DFT results

Within PBEsol, GaAlTe3 [Cc] is found to have a frequency of the lowest Γ-point optical mode (negative values denote imaginary frequencies) of 36.60 cm⁻¹. a (010)-oriented SrLaAuSTe2 surface [Cmcm] (21.6 Å film) was studied in TM, where its electron affinity (EA) equals 2.87 eV. Within r²SCAN, Zn2Al7 [P-31m] (remark: doubtful) is found to have an average DOS within approximately ±0.4 eV of the Fermi level of 0.316 states/eV per atom. S substituting for O (3-fold site) in CaH2PbO2Br2 [Cm] (1 in 8) was studied in SevenNet-l3i5 (machine-learned potential), where its substitutional energy equals 2.92 eV. Within r²SCAN, the (110) surface of Ti2Nb3N5 [I4/mmm] (4.3 Å film) is found to have a surface formation energy of 1.32 J/m^2. Within PBEsol, the (10-10) surface of Hf6CuAs2 [P-62m] (12.7 Å film) is found to have an average DOS within approximately ±0.2 eV of the Fermi level of 0.907 states/eV per atom. A 2D slab of 1T-TaTe2 [P-3m1] (2 layers) was studied in rVV10, where its work function Φ equals 4.57 eV. ordered HgS0.25Te0.75 [P-4m2] was studied in PET-OMat-S (machine-learned potential), where its shear modulus (VRH average) equals 13.14 GPa, its Young's modulus E in the Hill approximation equals 35.05 GPa, its C11 equals 59.48 GPa, its C12 equals 17.34 GPa, its C13 equals 30.50 GPa and its C33 equals 42.30 GPa. An Au atom occupying a Mg lattice site in Mg2GaSbN4 [Pmn21] (1 in 8) was studied in HSE06 (remark: doubtful), where its calculated widest band gap in the vicinity of the Fermi level equals 1.143 eV. Within r²SCAN, Mg2PtPd3 [Cmmm] is found to have an average DOS within approximately ±0.2 eV of the Fermi level of 0.419 states/eV per atom. ZrAuGa [F-43m] was studied in r²SCAN, where its bulk modulus equals 129 GPa. Within r²SCAN, a (001)-oriented NaRuBi2O6 surface [P21/c] (4.0 Å film) (remark: not the ground state) is found to have a maximum atom-resolved spin moment of 1.651 μ_B. Within LDA, MgY2Zn4 [C2/m] (remark: doubtful: it includes the strain energy of another functional's geometry) is found to have a formation energy from the elements of -0.33 eV per atom. B19 TiAu was studied in PBEsol, where its formation energy from the elements equals -0.44 eV per atom. Within r²SCAN+D3(BJ), a (101)-oriented CaCu4Zn4 surface [I4/m] (11.4 Å film) is found to have an average DOS within approximately ±0.2 eV of the Fermi level of 0.404 states/eV per atom. a (10-10)-oriented Ag2CrO2 surface [P-3m1] (10.1 Å film) was studied in r²SCAN, where its avg. NN distance rNN equals 2.044 Å, its geometric slab thickness excluding atomic radii equals 9.326 Å and its shortest interatomic distance d_min equals 1.872 Å. Within r²SCAN, ordered Cs0.5Rb0.5Ag3S2 [C2/m] is found to have an atomic volume of 30.2 Å^3/atom. a (010)-oriented Ge2Bi2Se5 surface [Cm] (5.7 Å film) was studied in r²SCAN+rVV10, where its VBM depth below vacuum equals 4.87 eV. Ag5Te2Se [C2/c] was studied in PBEsol, where its frequency of the lowest Γ-point optical mode (negative values denote imaginary frequencies) equals 10.66 cm⁻¹. Within r²SCAN, a (100)-oriented Mn2Hg5 surface [P4/mbm] (9.7 Å film) is found to have a work function Φ of 4.07 eV. a (100)-oriented YSc2N3 surface [P4/nmm] (9.8 Å film) was studied in r²SCAN, where its surface formation energy equals 2.44 J/m^2. A neutral Al vacancy (site 5 of 5) in La2AgAl7 [P-4m2] (30-atom cell) was studied in PBEsol, where its average DOS within approximately ±0.4 eV of the Fermi level equals 0.362 states/eV per atom. Within optPBE-vdW, a Bi atom occupying a Hf lattice site (site 2 of 2) in BaHf3N4 [P63/mmc] (1 in 18) is found to have an average DOS within approximately ±0.4 eV of the Fermi level of 0.267 states/eV per atom. Within PBEsol, RbAlS2 [Ama2] (remark: without LO-TO splitting) is found to have a highest Γ-point phonon frequency of 528 cm⁻¹.